DFT results

monoclinic Na₃Li₂SbO₅ (C2/m) by r2SCAN → formation energy per atom -1.82 eV per atom
P4S5 (P21) by r2SCAN+rVV10 shifted to the HSE06 gap → index of refraction at 17° to the a-axis for a wavelength of 589 nm 2.39, index of refraction for b-polarized light (589 nm) 2.56, refractive index at 589 nm at 38° to the c axis 2.67
rhombohedral Y₈GaP₃Se₄ (R-3m) by r2SCAN → B0 79 GPa
tetragonal TaPd₆Ga (P4/mmm) by r2SCAN → B0 196 GPa
monoclinic La₈RuRh₂ (C2/m) by r2SCAN → nearest-neighbour bond length d(La–Ru) 2.73 Å, nearest-neighbour bond length d(La–Rh) 2.80 Å
tetragonal Sr₄Mn₃O₈Cl₂ (I4/mmm) by r2SCAN+U → largest magnetic moment from the spin density integrated over an atomic sphere 3.20 μ_B
rhombohedral La₂SbP (R-3m) by r2SCAN+rVV10 → plasma energy ħω_p 1.12 eV, √⟨v_F²⟩ 4.30 ×10⁵ m/s, ρλ 176 ×10⁻¹⁶ Ω m², smallest intraband plasma frequency 1.02 eV, largest principal value of ωp 1.16 eV, ρλ product along the best axis 165 ×10⁻¹⁶ Ω m²
cubic CuNi₂O₄ (Fd-3m) by r2SCAN+U → N(EF) 0.63 per eV per atom